Computed values

MgAl2Po4 [I-4]; DD-r²SCANH with spin-orbit coupling; computed band gap: 1.28 eV